Li2C2 [Immm, #71] by a photodiode's simulation (drift-diffusion, with HSE06's gap and AMSET on r2SCAN's bands) => η × f_3dB 0.00 GHz, quantum efficiency at a wavelength of 670 nm 0.00 %
KSbSe2 [P-1, #2] by a photodiode's simulation (drift-diffusion, with HSE06's gap and AMSET on r2SCAN's bands) => η × f_3dB 0.00 GHz, quantum efficiency at a wavelength of 780 nm 0.00 %
Zn2GeS4 [I-42m, #121] by a photodiode's simulation (drift-diffusion, with HSE06's gap and AMSET on r2SCAN's bands) => η × f_3dB 0.00 GHz, quantum efficiency at a wavelength of 580 nm 0.00 %
ilmenite-type TlSbO3 by a photodiode's simulation (drift-diffusion, with HSE06's gap and carriers and r2SCAN+rVV10's spectrum) => η × f_3dB 0.00 GHz
Na2SnB2O6 [R-3, #148] by a photodiode's simulation (drift-diffusion, with HSE06's gap and AMSET on r2SCAN's bands) => η × f_3dB 0.00 GHz, quantum efficiency at a wavelength of 213 nm 0.00 %
Na2GeS3 [P21/c] by a photodiode's simulation (drift-diffusion, with HSE06's gap and AMSET on r2SCAN's bands) => η × f_3dB 0.00 GHz, quantum efficiency at a wavelength of 355 nm 0.00 %
phenacite-type Ge3N4 by a photodiode's simulation (drift-diffusion, with HSE06's gap and AMSET on r2SCAN's bands) => η × f_3dB 0.00 GHz, quantum efficiency at a wavelength of 355 nm 0.00 %
rutile GeO2 [P42/mnm, #136] by a photodiode's simulation (drift-diffusion, with HSE06's gap and carriers and r2SCAN+rVV10's spectrum) => η × f_3dB 0.00 GHz, quantum efficiency at a wavelength of 980 nm 0.00 %
ZnNa2GeO4 [Pc, #7] by a photodiode's simulation (drift-diffusion, with HSE06's gap and AMSET on r2SCAN's bands) => η × f_3dB 0.00 GHz
InNaSe2 [R-3m, #166] by a photodiode's simulation (drift-diffusion, with HSE06's gap and carriers and r2SCAN+rVV10's spectrum) => η × f_3dB 0.00 GHz, quantum efficiency at a wavelength of 850 nm 0.00 %
liberite (BeLi2SiO4) by a photodiode's simulation (drift-diffusion, with HSE06's gap and AMSET on r2SCAN's bands) => η × f_3dB 0.00 GHz
Al2SiTe [I-42d, #122] by a photodiode's simulation (drift-diffusion, with HSE06's gap and carriers and r2SCAN's spectrum) => η × f_3dB 0.00 GHz
Ge3WO6 [C2/c, #15] by a photodiode's simulation (drift-diffusion, with HSE06's gap and AMSET on r2SCAN's bands) => η × f_3dB 0.00 GHz
PbBa2O3 [P-1, #2] by a photodiode's simulation (drift-diffusion, with HSE06's gap and AMSET on r2SCAN's bands) => η × f_3dB 0.00 GHz, quantum efficiency at a wavelength of 355 nm 0.00 %
RhSbS [P213] by a photodiode's simulation (drift-diffusion, with HSE06's gap and carriers and r2SCAN+rVV10's spectrum) => η × f_3dB 0.00 GHz, quantum efficiency at a wavelength of 980 nm 0.00 %
AlY3O6 [Cmc21, #36] by a photodiode's simulation (drift-diffusion, with HSE06's gap and AMSET on r2SCAN's bands) => η × f_3dB 0.00 GHz, quantum efficiency at a wavelength of 213 nm 0.00 %
GeSeS [P21/c, #14] by a photodiode's simulation (drift-diffusion, with HSE06's gap and carriers and r2SCAN+rVV10's spectrum) => η × f_3dB 0.00 GHz, quantum efficiency at a wavelength of 980 nm 0.00 %
PdTeCl2 [P-1, #2] by a photodiode's simulation (drift-diffusion, with HSE06's gap and carriers and r2SCAN+rVV10's spectrum) => η × f_3dB 0.00 GHz
ordered ZnSe0.2S0.8 [I-4m2, #119] by a photodiode's simulation (drift-diffusion, with HSE06's gap and AMSET on r2SCAN's bands) => η × f_3dB 0.00 GHz, quantum efficiency at a wavelength of 580 nm 0.00 %
BaSiO3 [C2/c, #15] by a photodiode's simulation (drift-diffusion, with HSE06's gap and AMSET on r2SCAN's bands) => η × f_3dB 0.00 GHz, quantum efficiency at a wavelength of 266 nm 0.00 %
MgO2 [Pa-3, #205] by a photodiode's simulation (drift-diffusion, with HSE06's gap and AMSET on r2SCAN's bands) => η × f_3dB 0.00 GHz, quantum efficiency at a wavelength of 193 nm 0.00 %
ZrCaN2 [R-3m, #166] by a photodiode's simulation (drift-diffusion, with HSE06's gap and carriers and r2SCAN's spectrum) => η × f_3dB 0.00 GHz
orthorhombic Bi2SiO5 [Cmc21, #36] by a photodiode's simulation (drift-diffusion, with HSE06's gap and AMSET on r2SCAN's bands) => η × f_3dB 0.00 GHz, quantum efficiency at a wavelength of 580 nm 0.00 %
alpha-B2O3 [P3121] by a photodiode's simulation (drift-diffusion, with HSE06's gap and AMSET on r2SCAN's bands) => η × f_3dB 0.00 GHz, quantum efficiency at a wavelength of 248 nm 0.00 %